Relaxed structures from a DFT study of these cases:
- C on N's site with added H near the interface of pseudomorphic Al0.25Ga0.75N on GaN(0001)
- C on N's site near the interface of pseudomorphic Al0.25Ga0.75N on GaN(0001)

They can include metastable forms and reference structures, such as a clean host or a free molecule. Learned potentials proposed many of the starting structures, and made any amorphous part.

A periodic cell (Al20CGa140HN159), relaxed in r2SCAN:
321
Lattice="12.7344 0 0 0 11.0283 0 0 0 25.7721" pbc="T T T"
N -0.001 1.842 0.715
N 3.182 1.84 0.669
N 6.365 1.842 0.715
N 9.549 1.84 0.671
N 1.589 4.596 0.715
N 4.775 4.596 0.715
N 7.956 4.596 0.716
N 11.143 4.596 0.716
N 3.182 7.356 0.716
N 6.366 7.354 0.671
N 9.549 7.356 0.716
N 12.733 7.354 0.671
N 1.592 10.111 0.715
N 4.772 10.111 0.715
N 7.959 10.11 0.716
N 11.139 10.11 0.716
Ga 1.596 0.924 1.337
Ga 4.768 0.924 1.337
Ga 7.962 0.924 1.337
Ga 11.136 0.924 1.337
Ga -0.001 3.678 1.349
Ga 3.182 3.672 1.337
Ga 6.365 3.678 1.349
Ga 9.549 3.672 1.338
Ga 1.585 6.437 1.337
Ga 4.779 6.437 1.337
Ga 7.952 6.438 1.338
Ga 11.146 6.438 1.338
Ga -0.001 9.186 1.337
Ga 3.182 9.192 1.349
Ga 6.365 9.186 1.337
Ga 9.549 9.192 1.349
N 1.592 0.921 3.295
N 4.772 0.921 3.295
N 7.959 0.921 3.294
N 11.139 0.921 3.294
N 3.182 3.674 3.295
N 6.365 3.676 3.302
N 9.549 3.675 3.295
N 12.733 3.676 3.302
N 1.588 6.434 3.295
N 4.776 6.434 3.295
N 7.955 6.434 3.295
N 11.143 6.434 3.295
N 3.182 9.19 3.302
N 6.365 9.188 3.294
N 9.549 9.19 3.301
N 12.733 9.188 3.294
Ga 3.182 1.838 3.934
Ga 6.365 1.838 3.929
Ga 9.549 1.839 3.932
Ga 12.733 1.838 3.929
Ga 1.591 4.595 3.93
Ga 4.773 4.595 3.93
Ga 7.958 4.596 3.929
Ga 11.14 4.596 3.929
Ga 3.182 7.35 3.928
Ga 6.365 7.352 3.932
Ga 9.549 7.351 3.928
Ga 12.733 7.352 3.932
Ga 1.589 10.11 3.928
Ga 4.775 10.11 3.928
Ga 7.957 10.11 3.927
Ga 11.142 10.11 3.927
N -0.001 1.837 5.887
N 3.182 1.837 5.89
N 6.365 1.837 5.887
N 9.549 1.837 5.886
N 1.592 4.593 5.888
N 4.773 4.593 5.888
N 7.958 4.593 5.886
N 11.141 4.593 5.886
N -0.001 7.349 5.887
N 3.182 7.348 5.885
N 6.366 7.349 5.887
N 9.549 7.35 5.885
N 1.589 10.108 5.885
N 4.775 10.108 5.885
N 7.958 10.108 5.883
N 11.141 10.108 5.883
Ga 1.589 0.917 6.52
Ga 4.775 0.917 6.52
Ga 7.958 0.917 6.518
Ga 11.14 0.917 6.518
Ga 3.182 3.675 6.524
Ga 6.366 3.676 6.521
Ga 9.549 3.675 6.521
Ga 12.733 3.676 6.521
Ga 1.59 6.431 6.521
Ga 4.774 6.431 6.521
Ga 7.959 6.431 6.52
Ga 11.14 6.431 6.52
Ga 3.182 9.187 6.514
Ga 6.368 9.188 6.516
Ga 9.549 9.188 6.519
Ga 12.731 9.188 6.516
N 1.589 0.915 8.479
N 4.774 0.915 8.478
N 7.959 0.916 8.472
N 11.14 0.916 8.472
N -0.001 3.676 8.48
N 3.182 3.673 8.485
N 6.365 3.676 8.48
N 9.549 3.674 8.476
N 1.59 6.428 8.479
N 4.774 6.428 8.479
N 7.96 6.429 8.475
N 11.139 6.429 8.475
N 3.182 9.183 8.469
N 6.37 9.186 8.47
N 9.549 9.187 8.476
N 12.729 9.186 8.47
Ga 3.182 1.832 9.107
Ga 6.37 1.836 9.106
Ga 9.549 1.835 9.11
Ga 12.728 1.836 9.106
Ga 1.59 4.594 9.117
Ga 4.774 4.594 9.117
Ga 7.96 4.594 9.114
Ga 11.139 4.594 9.114
Ga 3.182 7.348 9.111
Ga 6.37 7.349 9.106
Ga 9.549 7.349 9.113
Ga 12.729 7.349 9.106
Ga 1.588 10.098 9.1
Ga 4.776 10.098 9.1
Ga 7.958 10.108 9.11
Ga 11.14 10.108 9.11
N 3.182 1.824 11.076
N 6.372 1.836 11.061
N 9.549 1.836 11.062
N 12.727 1.836 11.061
N 1.598 4.592 11.084
N 4.766 4.592 11.084
N 7.959 4.593 11.07
N 11.14 4.593 11.07
N 3.182 7.346 11.067
N 6.371 7.346 11.058
N 9.549 7.348 11.069
N 12.728 7.346 11.058
N 1.585 10.09 11.052
N 4.779 10.09 11.051
N 7.957 10.111 11.065
N 11.141 10.11 11.065
Ga 1.571 0.895 11.672
Ga 4.793 0.895 11.672
Ga 7.962 0.918 11.711
Ga 11.136 0.918 11.711
Ga 3.182 3.656 11.683
Ga 6.369 3.672 11.7
Ga 9.549 3.67 11.709
Ga 12.73 3.672 11.7
Ga 1.586 6.442 11.705
Ga 4.779 6.442 11.705
Ga 7.959 6.43 11.71
Ga 11.14 6.43 11.71
Ga 3.182 9.186 11.694
Ga 6.374 9.181 11.7
Ga 9.549 9.189 11.698
Ga 12.724 9.181 11.7
N 1.571 0.873 13.614
N 4.793 0.873 13.614
N -0.001 3.678 13.647
N 6.364 3.678 13.647
N 3.182 9.198 13.643
N 9.549 9.191 13.644
N 7.989 0.943 13.667
N 11.109 0.943 13.667
N 9.549 3.637 13.666
N 3.182 3.834 13.675
N 7.933 6.445 13.669
N 11.166 6.445 13.669
N 1.542 6.505 13.661
N 4.822 6.505 13.661
N 6.396 9.149 13.657
N 12.703 9.149 13.657
Al 3.182 1.453 14.288
Ga 6.365 1.838 14.304
Al 9.549 1.839 14.28
Ga 12.733 1.838 14.304
Ga 7.968 4.592 14.295
Ga 11.13 4.592 14.295
Ga 1.506 4.692 14.313
Ga 4.858 4.693 14.313
Ga 3.182 7.367 14.299
Al 6.393 7.367 14.282
Ga 9.549 7.355 14.293
Al 12.706 7.367 14.282
Ga 1.553 10.054 14.299
Ga 4.811 10.054 14.299
Ga 7.968 10.119 14.293
Ga 11.13 10.119 14.293
H 3.183 3.253 14.54
C 3.182 1.865 16.137
N 9.549 1.842 16.169
N 6.392 1.879 16.247
N 12.707 1.879 16.247
N 4.823 4.62 16.25
N 7.931 4.581 16.246
N 11.168 4.582 16.246
N 3.182 7.401 16.248
N 6.379 7.362 16.171
N 9.549 7.392 16.246
N 12.72 7.362 16.171
N 1.603 10.078 16.245
N 4.762 10.077 16.245
N 7.995 10.097 16.245
N 11.104 10.097 16.245
N 1.541 4.62 16.25
Ga 1.608 0.947 16.849
Ga 4.756 0.947 16.849
Al 3.182 9.206 16.849
Ga 7.969 0.928 16.856
Ga 11.13 0.928 16.856
Ga 3.182 3.673 16.863
Al 6.365 3.681 16.85
Ga 9.549 3.668 16.856
Al 12.733 3.681 16.85
Ga 7.954 6.439 16.856
Ga 11.145 6.439 16.856
Ga 1.577 6.462 16.864
Ga 4.787 6.462 16.864
Ga 6.376 9.189 16.861
Al 9.549 9.194 16.851
Ga 12.723 9.189 16.861
N -0.001 3.682 18.741
N 6.365 3.682 18.741
N 3.182 9.201 18.741
N 9.549 9.194 18.741
N 1.61 0.938 18.824
N 4.754 0.938 18.824
N 7.994 0.943 18.812
N 11.104 0.943 18.812
N 9.549 3.642 18.811
N 3.182 3.663 18.826
N 1.555 6.467 18.816
N 4.809 6.467 18.816
N 7.925 6.456 18.811
N 11.173 6.456 18.811
N 6.371 9.157 18.815
N 12.727 9.157 18.815
Al 3.182 1.844 19.396
Ga 6.366 1.848 19.417
Al 9.549 1.843 19.417
Ga 12.732 1.848 19.417
Ga 1.584 4.603 19.418
Ga 4.78 4.603 19.418
Ga 7.951 4.595 19.416
Ga 11.148 4.595 19.416
Ga 3.182 7.372 19.418
Al 6.369 7.36 19.419
Ga 9.549 7.363 19.417
Al 12.73 7.36 19.419
Ga 1.593 10.115 19.416
Ga 4.771 10.114 19.416
Ga 7.965 10.113 19.418
Ga 11.133 10.113 19.418
N 3.182 1.844 21.296
N 9.549 1.843 21.305
N 6.368 7.357 21.307
N 12.731 7.357 21.307
N 6.369 1.883 21.377
N 12.73 1.883 21.377
N 1.554 4.584 21.377
N 4.81 4.584 21.377
N 7.925 4.581 21.374
N 11.173 4.581 21.374
N 3.182 7.396 21.376
N 9.549 7.395 21.374
N 1.623 10.093 21.377
N 4.741 10.093 21.377
N 7.991 10.096 21.376
N 11.107 10.095 21.376
Ga 1.598 0.929 21.97
Ga 4.766 0.929 21.97
Ga 7.964 0.928 21.978
Ga 11.135 0.928 21.978
Ga 3.182 3.673 21.97
Al 6.366 3.681 21.978
Ga 9.549 3.673 21.977
Al 12.732 3.681 21.979
Ga 1.583 6.443 21.978
Ga 4.781 6.443 21.978
Ga 7.952 6.441 21.977
Ga 11.147 6.441 21.977
Al 3.182 9.196 21.979
Ga 6.366 9.188 21.978
Al 9.549 9.195 21.979
Ga 12.733 9.188 21.978
N 1.625 0.943 23.931
N 4.739 0.943 23.931
N 7.993 0.943 23.935
N 11.106 0.942 23.935
N 3.182 3.64 23.931
N 9.549 3.639 23.934
N 6.366 3.68 23.872
N 12.732 3.68 23.872
N 1.555 6.457 23.935
N 4.809 6.458 23.935
N 7.923 6.456 23.934
N 11.176 6.457 23.934
N 3.182 9.194 23.872
N 6.366 9.153 23.935
N 9.549 9.193 23.872
N 12.732 9.153 23.935
Ga -0.001 1.846 24.532
Al 3.182 1.842 24.54
Ga 6.365 1.846 24.532
Al 9.549 1.841 24.544
Ga 1.587 4.596 24.532
Ga 4.777 4.596 24.532
Ga 7.954 4.596 24.535
Ga 11.145 4.596 24.535
Ga 3.182 7.36 24.535
Al 6.366 7.356 24.544
Ga 9.549 7.36 24.535
Al 12.733 7.356 24.544
Ga 1.594 10.112 24.533
Ga 4.77 10.112 24.533
Ga 7.961 10.111 24.534
Ga 11.137 10.111 24.534

A periodic cell (Al20CGa140HN159), relaxed in r2SCAN:
321
Lattice="12.7344 0 0 0 11.0283 0 0 0 25.7721" pbc="T T T"
N 3.178 1.841 0.667
N 6.362 1.843 0.713
N 9.544 1.841 0.668
N 12.728 1.842 0.714
N 1.585 4.597 0.714
N 4.772 4.597 0.712
N 7.952 4.597 0.713
N 11.138 4.597 0.715
N 3.178 7.357 0.715
N 6.363 7.356 0.667
N 9.545 7.357 0.712
N 12.728 7.354 0.67
N 1.588 10.111 0.713
N 4.769 10.112 0.713
N 7.955 10.111 0.711
N 11.135 10.111 0.714
Ga 1.591 0.925 1.337
Ga 4.765 0.925 1.337
Ga 7.959 0.924 1.337
Ga 11.131 0.925 1.337
Ga 3.179 3.673 1.337
Ga 6.362 3.679 1.348
Ga 9.545 3.673 1.337
Ga 12.729 3.679 1.349
Ga 1.581 6.439 1.338
Ga 4.776 6.439 1.336
Ga 7.949 6.439 1.337
Ga 11.142 6.439 1.338
Ga 3.178 9.194 1.349
Ga 6.362 9.188 1.337
Ga 9.545 9.193 1.349
Ga 12.729 9.187 1.337
N 1.591 0.922 3.292
N 4.77 0.922 3.292
N 7.958 0.921 3.292
N 11.137 0.921 3.292
N 3.18 3.675 3.292
N 6.364 3.678 3.3
N 9.548 3.675 3.292
N 12.731 3.678 3.3
N 1.586 6.436 3.293
N 4.774 6.436 3.292
N 7.954 6.436 3.292
N 11.141 6.436 3.293
N 3.18 9.192 3.3
N 6.364 9.19 3.292
N 9.547 9.191 3.3
N 12.731 9.189 3.293
Ga 3.181 1.839 3.932
Ga 6.365 1.838 3.928
Ga 9.548 1.84 3.932
Ga 12.731 1.838 3.929
Ga 1.59 4.597 3.929
Ga 4.772 4.597 3.928
Ga 7.958 4.597 3.928
Ga 11.139 4.597 3.929
Ga 3.181 7.352 3.928
Ga 6.365 7.353 3.932
Ga 9.548 7.353 3.93
Ga 12.731 7.353 3.933
Ga 1.588 10.111 3.929
Ga 4.774 10.111 3.928
Ga 7.956 10.111 3.928
Ga 11.14 10.111 3.929
N -0.001 1.838 5.884
N 3.183 1.838 5.886
N 6.368 1.838 5.883
N 9.551 1.839 5.885
N 1.591 4.595 5.884
N 4.775 4.596 5.883
N 7.96 4.596 5.883
N 11.142 4.596 5.884
N -0.001 7.352 5.886
N 3.183 7.351 5.882
N 6.367 7.352 5.885
N 9.551 7.352 5.885
N 1.59 10.109 5.883
N 4.776 10.109 5.883
N 7.959 10.109 5.883
N 11.142 10.109 5.884
Ga 1.591 0.918 6.519
Ga 4.776 0.918 6.518
Ga 7.96 0.918 6.518
Ga 11.142 0.918 6.52
Ga -0.001 3.676 6.519
Ga 3.183 3.677 6.519
Ga 6.368 3.677 6.517
Ga 9.551 3.677 6.521
Ga 1.591 6.433 6.52
Ga 4.775 6.434 6.519
Ga 7.959 6.433 6.521
Ga 11.142 6.432 6.522
Ga 3.183 9.189 6.516
Ga 6.368 9.19 6.518
Ga 9.551 9.19 6.521
Ga 12.733 9.19 6.52
N 1.593 0.917 8.474
N 4.779 0.917 8.473
N 7.964 0.917 8.471
N 11.145 0.917 8.474
N 0.001 3.675 8.475
N 3.185 3.676 8.474
N 6.371 3.677 8.472
N 9.553 3.675 8.476
N 1.593 6.433 8.474
N 4.777 6.434 8.472
N 7.962 6.431 8.475
N 11.144 6.431 8.477
N -0.001 9.188 8.473
N 3.184 9.186 8.472
N 6.372 9.187 8.471
N 9.553 9.188 8.477
Ga 0 1.837 9.109
Ga 3.186 1.836 9.104
Ga 6.375 1.838 9.102
Ga 9.555 1.837 9.11
Ga 1.593 4.595 9.109
Ga 4.779 4.596 9.106
Ga 7.964 4.595 9.113
Ga 11.144 4.594 9.115
Ga 3.185 7.349 9.111
Ga 6.37 7.35 9.109
Ga 9.553 7.349 9.114
Ga 0.001 7.35 9.111
Ga 1.592 10.105 9.106
Ga 4.779 10.103 9.101
Ga 7.96 10.108 9.111
Ga 11.145 10.108 9.113
N 0.001 1.835 11.063
N 3.191 1.833 11.06
N 6.382 1.838 11.055
N 9.558 1.837 11.062
N 1.595 4.596 11.063
N 4.782 4.598 11.059
N 7.967 4.595 11.068
N 11.146 4.593 11.072
N 0.002 7.349 11.065
N 3.186 7.346 11.068
N 6.372 7.348 11.062
N 9.554 7.347 11.07
N 1.591 10.101 11.059
N 4.782 10.097 11.054
N 7.961 10.108 11.066
N 11.148 10.108 11.069
Ga 1.59 0.91 11.687
Ga 4.796 0.907 11.666
Ga 7.969 0.918 11.703
Ga 11.146 0.917 11.708
Ga 0.006 3.672 11.702
Ga 3.19 3.682 11.687
Ga 6.372 3.676 11.693
Ga 9.556 3.672 11.709
Ga 1.592 6.432 11.709
Ga 4.781 6.433 11.708
Ga 7.961 6.431 11.708
Ga 11.147 6.43 11.71
Ga 0.002 9.185 11.709
Ga 3.185 9.187 11.693
Ga 6.372 9.183 11.703
Ga 9.554 9.188 11.697
N 1.632 0.925 13.64
N 4.794 0.909 13.618
N 3.198 3.638 13.64
N 6.37 3.677 13.642
N 3.183 9.189 13.642
N 9.553 9.187 13.644
N 8.002 0.935 13.662
N 11.118 0.933 13.669
N 9.557 3.638 13.669
N 0.012 3.669 13.652
N 1.564 6.448 13.669
N 7.931 6.448 13.668
N 11.175 6.446 13.669
N 4.809 6.45 13.668
N 6.374 9.148 13.662
N 0.001 9.151 13.668
Al 3.243 1.803 14.143
Ga 0.009 1.826 14.291
Ga 6.384 1.839 14.275
Al 9.557 1.837 14.273
Ga 1.606 4.594 14.291
Ga 4.777 4.595 14.29
Ga 7.964 4.594 14.286
Ga 11.151 4.59 14.29
Al 0 7.349 14.274
Ga 9.553 7.35 14.287
Ga 3.186 7.352 14.287
Al 6.371 7.35 14.272
Ga 1.591 10.108 14.291
Ga 4.782 10.096 14.275
Ga 7.962 10.108 14.282
Ga 11.143 10.105 14.288
H 2.277 2.373 15.639
N 9.538 1.84 16.166
C 3.098 1.887 16.173
N 6.358 1.883 16.232
N 4.824 4.616 16.248
N 7.929 4.582 16.242
N 11.174 4.572 16.246
N 12.72 7.347 16.167
N 3.18 7.394 16.244
N 6.37 7.369 16.166
N 9.547 7.389 16.243
N 1.595 10.06 16.249
N 4.733 10.098 16.233
N 7.983 10.098 16.239
N 11.099 10.091 16.244
N 12.718 1.861 16.255
N 1.565 4.594 16.255
Ga 4.75 0.936 16.81
Ga 7.953 0.928 16.845
Ga 11.119 0.924 16.85
Al 6.366 3.688 16.842
Ga 9.549 3.67 16.848
Ga 7.948 6.442 16.848
Ga 11.141 6.431 16.849
Al 3.171 9.192 16.844
Ga 6.36 9.196 16.845
Al 9.54 9.192 16.843
Ga 1.556 0.861 16.923
Al 0.003 3.673 16.853
Ga 3.219 3.736 16.924
Ga 1.576 6.447 16.851
Ga 4.787 6.462 16.852
Ga 12.711 9.169 16.853
N 6.357 3.686 18.735
N 12.729 3.679 18.745
N 3.169 9.198 18.737
N 9.537 9.195 18.736
N 7.975 0.946 18.802
N 11.091 0.941 18.809
N 4.717 0.953 18.777
N 9.542 3.642 18.806
N 1.548 6.463 18.81
N 4.803 6.467 18.81
N 7.916 6.459 18.805
N 11.165 6.454 18.807
N 6.354 9.165 18.802
N 12.717 9.152 18.811
N 1.592 0.926 18.862
N 3.179 3.672 18.862
Al 3.163 1.85 19.409
Al 9.534 1.843 19.41
Ga 12.709 1.849 19.43
Ga 6.347 1.852 19.401
Ga 1.57 4.609 19.431
Ga 4.785 4.613 19.434
Ga 7.946 4.598 19.41
Ga 11.139 4.594 19.413
Ga 3.175 7.367 19.414
Al 6.36 7.365 19.411
Ga 9.541 7.363 19.411
Al 12.721 7.355 19.415
Ga 1.58 10.094 19.435
Ga 4.754 10.121 19.402
Ga 7.953 10.114 19.409
Ga 11.123 10.11 19.414
N 3.173 1.844 21.301
N 9.538 1.843 21.299
N 6.36 7.361 21.299
N 12.724 7.356 21.304
N 6.354 1.882 21.362
N 12.718 1.883 21.384
N 1.545 4.585 21.384
N 4.805 4.587 21.385
N 7.917 4.582 21.368
N 11.165 4.581 21.371
N 3.175 7.396 21.372
N 9.542 7.395 21.369
N 1.613 10.088 21.386
N 4.731 10.099 21.363
N 7.982 10.097 21.367
N 11.098 10.095 21.372
Ga 1.587 0.927 21.974
Ga 4.757 0.93 21.974
Ga 7.952 0.929 21.971
Ga 11.121 0.927 21.979
Ga 3.175 3.675 21.974
Al 6.361 3.68 21.977
Ga 9.541 3.673 21.974
Al 12.722 3.683 21.984
Ga 1.576 6.445 21.981
Ga 4.775 6.447 21.98
Ga 7.943 6.443 21.973
Ga 11.138 6.441 21.976
Al 3.176 9.195 21.979
Ga 6.356 9.192 21.971
Al 9.54 9.195 21.974
Ga 12.72 9.185 21.981
N 1.618 0.943 23.931
N 4.733 0.944 23.93
N 7.985 0.944 23.928
N 11.098 0.942 23.934
N 3.176 3.64 23.931
N 9.543 3.64 23.93
N 6.361 3.679 23.868
N 12.725 3.681 23.874
N 1.55 6.459 23.935
N 4.803 6.459 23.934
N 7.916 6.457 23.929
N 11.169 6.457 23.931
N 3.178 9.195 23.87
N 6.359 9.155 23.928
N 9.542 9.194 23.866
N 12.724 9.153 23.935
Al 3.176 1.842 24.541
Ga 6.359 1.846 24.533
Al 9.542 1.842 24.542
Ga 12.726 1.846 24.534
Ga 1.581 4.597 24.534
Ga 4.773 4.597 24.532
Ga 7.948 4.597 24.533
Ga 11.137 4.597 24.535
Ga 3.177 7.362 24.536
Al 6.361 7.358 24.542
Ga 9.543 7.361 24.532
Al 12.726 7.356 24.545
Ga 1.588 10.111 24.533
Ga 4.765 10.112 24.534
Ga 7.955 10.112 24.531
Ga 11.129 10.11 24.535

A periodic cell (Al20CGa140HN159, charge +2), relaxed in r2SCAN:
321
Lattice="12.7344 0 0 0 11.0283 0 0 0 25.7721" pbc="T T T"
N -0.001 1.842 0.715
N 3.183 1.84 0.671
N 6.366 1.842 0.715
N 9.55 1.84 0.67
N 1.589 4.596 0.716
N 4.776 4.596 0.716
N 7.956 4.596 0.715
N 11.143 4.596 0.715
N -0.001 7.354 0.671
N 3.182 7.356 0.717
N 6.366 7.354 0.671
N 9.55 7.356 0.715
N 1.592 10.11 0.716
N 4.772 10.11 0.716
N 7.959 10.11 0.714
N 11.139 10.11 0.715
Ga 1.597 0.924 1.338
Ga 4.77 0.924 1.338
Ga 7.964 0.924 1.337
Ga 11.138 0.924 1.337
Ga 0.001 3.678 1.35
Ga 3.184 3.672 1.339
Ga 6.367 3.678 1.349
Ga 9.551 3.672 1.338
Ga 1.586 6.437 1.338
Ga 4.781 6.438 1.338
Ga 7.954 6.438 1.338
Ga 11.148 6.438 1.338
Ga 0 9.186 1.338
Ga 3.184 9.192 1.35
Ga 6.367 9.186 1.338
Ga 9.551 9.192 1.348
N 1.591 0.921 3.295
N 4.771 0.921 3.295
N 7.958 0.92 3.293
N 11.138 0.92 3.293
N 3.181 3.674 3.295
N 6.364 3.676 3.302
N 9.548 3.674 3.293
N 12.732 3.676 3.302
N 1.587 6.433 3.295
N 4.775 6.434 3.295
N 7.955 6.434 3.294
N 11.142 6.434 3.294
N 3.181 9.19 3.302
N 6.365 9.188 3.294
N 9.548 9.19 3.299
N 12.731 9.188 3.294
Ga 3.179 1.838 3.936
Ga 6.363 1.838 3.931
Ga 9.546 1.839 3.933
Ga 12.73 1.837 3.931
Ga 1.589 4.595 3.933
Ga 4.77 4.595 3.932
Ga 7.955 4.596 3.931
Ga 11.137 4.596 3.931
Ga 3.179 7.35 3.931
Ga 6.363 7.352 3.934
Ga 9.546 7.351 3.93
Ga 12.73 7.351 3.934
Ga 1.586 10.11 3.93
Ga 4.772 10.11 3.93
Ga 7.954 10.11 3.929
Ga 11.139 10.11 3.929
N 3.182 1.837 5.891
N 6.366 1.836 5.886
N 9.549 1.837 5.885
N 12.733 1.837 5.886
N 1.592 4.592 5.888
N 4.773 4.592 5.888
N 7.958 4.593 5.885
N 11.141 4.593 5.885
N -0.001 7.348 5.887
N 3.182 7.347 5.886
N 6.365 7.349 5.887
N 9.549 7.35 5.884
N 1.589 10.107 5.884
N 4.775 10.107 5.884
N 7.958 10.107 5.883
N 11.14 10.107 5.882
Ga 1.59 0.916 6.521
Ga 4.776 0.916 6.521
Ga 7.96 0.916 6.52
Ga 11.141 0.916 6.52
Ga 0 3.675 6.523
Ga 3.184 3.674 6.526
Ga 6.368 3.675 6.522
Ga 9.551 3.674 6.522
Ga 1.591 6.43 6.524
Ga 4.775 6.43 6.524
Ga 7.96 6.431 6.522
Ga 11.141 6.431 6.522
Ga 3.183 9.186 6.516
Ga 6.369 9.187 6.519
Ga 9.551 9.188 6.521
Ga 12.732 9.187 6.519
N 1.588 0.913 8.477
N 4.775 0.913 8.477
N 7.959 0.915 8.472
N 11.138 0.914 8.471
N -0.001 3.676 8.48
N 3.182 3.672 8.487
N 6.365 3.675 8.48
N 9.549 3.672 8.475
N 1.589 6.427 8.48
N 4.774 6.428 8.48
N 7.959 6.429 8.474
N 11.138 6.429 8.474
N 3.182 9.182 8.469
N 6.369 9.185 8.471
N 9.549 9.187 8.476
N 12.728 9.184 8.47
Ga 3.18 1.828 9.102
Ga 6.37 1.835 9.105
Ga 9.548 1.835 9.11
Ga 12.725 1.834 9.104
Ga 1.587 4.593 9.115
Ga 4.775 4.593 9.114
Ga 7.96 4.594 9.113
Ga 11.136 4.594 9.113
Ga 3.181 7.347 9.111
Ga 6.369 7.348 9.108
Ga 9.548 7.349 9.114
Ga 12.727 7.348 9.109
Ga 1.586 10.096 9.099
Ga 4.775 10.097 9.1
Ga 7.957 10.107 9.111
Ga 11.139 10.107 9.111
N 1.585 10.089 11.05
N 3.182 1.82 11.075
N 6.374 1.835 11.059
N 9.549 1.836 11.062
N 12.724 1.835 11.057
N 1.599 4.588 11.09
N 4.768 4.589 11.089
N 7.961 4.594 11.068
N 11.139 4.593 11.068
N 3.182 7.345 11.067
N 6.37 7.345 11.059
N 9.55 7.347 11.069
N 12.729 7.344 11.06
N 4.778 10.09 11.052
N 7.957 10.108 11.066
N 11.142 10.108 11.065
Ga 3.185 3.654 11.648
Ga 1.565 0.892 11.666
Ga 4.797 0.894 11.668
Ga 7.964 0.916 11.708
Ga 11.135 0.915 11.708
Ga 6.376 3.67 11.696
Ga 9.551 3.671 11.706
Ga 12.725 3.668 11.696
Ga 1.587 6.442 11.704
Ga 4.778 6.443 11.703
Ga 7.96 6.431 11.71
Ga 11.14 6.43 11.71
Ga 3.181 9.185 11.693
Ga 6.373 9.181 11.701
Ga 9.55 9.187 11.697
Ga 12.726 9.18 11.702
N 1.573 0.888 13.61
N 4.784 0.892 13.615
N 6.373 3.675 13.643
N 12.727 3.673 13.643
N 3.18 9.194 13.641
N 9.547 9.191 13.643
N 7.988 0.942 13.667
N 11.107 0.939 13.666
N 9.55 3.638 13.665
N 3.182 3.71 13.713
N 7.929 6.448 13.669
N 11.167 6.446 13.668
N 1.55 6.484 13.662
N 4.814 6.489 13.66
N 12.713 9.149 13.66
N 6.381 9.155 13.66
Al 3.174 1.608 14.191
Ga 6.366 1.836 14.29
Al 9.549 1.839 14.274
Ga 12.73 1.833 14.29
Ga 7.973 4.596 14.291
Ga 11.129 4.593 14.291
Ga 1.503 4.67 14.298
Ga 4.868 4.679 14.301
Ga 3.181 7.364 14.296
Al 6.385 7.369 14.276
Ga 9.549 7.354 14.289
Al 12.712 7.363 14.277
Ga 1.565 10.075 14.291
Ga 4.792 10.079 14.287
Ga 7.964 10.116 14.287
Ga 11.133 10.114 14.287
H 3.202 3.343 14.697
C 3.171 1.883 16.113
N 9.551 1.843 16.168
N 6.373 1.882 16.241
N 12.726 1.875 16.24
N 1.558 4.604 16.244
N 4.827 4.622 16.245
N 7.934 4.583 16.244
N 11.176 4.577 16.244
N 3.185 7.398 16.245
N 6.375 7.369 16.168
N 9.551 7.391 16.244
N 12.725 7.353 16.168
N 1.603 10.075 16.242
N 4.747 10.094 16.24
N 7.99 10.1 16.242
N 11.106 10.094 16.242
Al 9.551 9.191 16.849
Ga 1.614 0.916 16.856
Ga 4.773 0.93 16.867
Ga 7.973 0.924 16.858
Ga 11.136 0.919 16.856
Al 0.007 3.677 16.853
Ga 3.206 3.689 16.898
Al 6.372 3.69 16.853
Ga 9.555 3.672 16.857
Ga 7.957 6.443 16.855
Ga 11.147 6.436 16.855
Ga 1.585 6.459 16.863
Ga 4.789 6.466 16.864
Al 3.177 9.198 16.85
Ga 6.377 9.192 16.86
Ga 12.724 9.181 16.86
N 0.002 3.681 18.741
N 6.365 3.685 18.741
N 3.179 9.198 18.74
N 9.547 9.196 18.739
N 1.614 0.935 18.82
N 4.75 0.941 18.818
N 7.99 0.946 18.807
N 11.106 0.943 18.807
N 9.55 3.644 18.808
N 3.186 3.665 18.838
N 1.556 6.464 18.813
N 4.808 6.467 18.814
N 7.924 6.459 18.808
N 11.173 6.456 18.808
N 6.366 9.162 18.81
N 12.727 9.156 18.811
Al 3.176 1.847 19.411
Al 9.55 1.846 19.416
Ga 12.731 1.85 19.419
Ga 6.368 1.857 19.422
Ga 1.58 4.605 19.427
Ga 4.786 4.609 19.43
Ga 7.954 4.599 19.417
Ga 11.148 4.596 19.417
Ga 3.181 7.368 19.422
Al 6.368 7.361 19.419
Ga 9.549 7.364 19.416
Al 12.728 7.358 19.419
Ga 1.59 10.11 19.422
Ga 4.764 10.109 19.422
Ga 7.963 10.114 19.419
Ga 11.132 10.112 19.418
N 3.182 1.844 21.302
N 9.549 1.843 21.302
N 6.367 7.359 21.305
N 12.732 7.357 21.305
N 6.367 1.883 21.375
N 12.731 1.882 21.375
N 1.556 4.583 21.379
N 4.811 4.585 21.382
N 7.926 4.582 21.372
N 11.174 4.581 21.372
N 3.182 7.395 21.376
N 9.55 7.395 21.372
N 1.622 10.093 21.377
N 4.74 10.095 21.375
N 7.99 10.097 21.373
N 11.107 10.095 21.373
Ga 1.597 0.927 21.975
Ga 4.767 0.929 21.976
Ga 7.965 0.928 21.978
Ga 11.135 0.927 21.977
Ga 3.183 3.675 21.976
Al 6.368 3.683 21.982
Ga 9.55 3.674 21.976
Al 12.732 3.681 21.98
Ga 1.583 6.444 21.981
Ga 4.781 6.445 21.981
Ga 7.953 6.442 21.977
Ga 11.147 6.441 21.977
Al 3.181 9.195 21.982
Ga 6.367 9.189 21.978
Al 9.55 9.194 21.977
Ga 12.732 9.187 21.979
N 1.623 0.943 23.933
N 4.738 0.943 23.933
N 7.991 0.943 23.933
N 11.105 0.943 23.933
N 3.181 3.64 23.933
N 9.548 3.64 23.933
N 6.366 3.68 23.874
N 12.731 3.68 23.872
N 1.554 6.458 23.936
N 4.807 6.458 23.936
N 7.922 6.457 23.933
N 11.174 6.457 23.933
N 3.181 9.194 23.874
N 6.364 9.155 23.934
N 9.547 9.194 23.87
N 12.73 9.154 23.935
Al 3.18 1.842 24.542
Ga 6.364 1.846 24.533
Al 9.548 1.843 24.542
Ga 12.731 1.846 24.533
Ga 1.585 4.597 24.533
Ga 4.776 4.597 24.533
Ga 7.953 4.597 24.534
Ga 11.143 4.597 24.533
Ga 3.18 7.36 24.535
Al 6.364 7.356 24.543
Ga 9.547 7.36 24.532
Al 12.731 7.356 24.543
Ga 1.592 10.111 24.533
Ga 4.768 10.112 24.534
Ga 7.959 10.111 24.533
Ga 11.135 10.111 24.533
